Computed values

Calculations on the (110) surface of half-Heusler YNiBi [F-43m] (11.3 Å film) with DFT-r2SCAN yield an E_vac − E_F of 3.56 eV.